According to DFT (r2SCAN), a neutral Ni monovacancy (next to 9 Ni and 1 P) in LaNi₈P₂ (C2/m, no. 12) (33-atom supercell) has an average displacement of first-nearest-neighbor atoms away from the defect site of -0.005 angstrom and a displacement d_max of the most displaced host atom of 0.123 angstrom.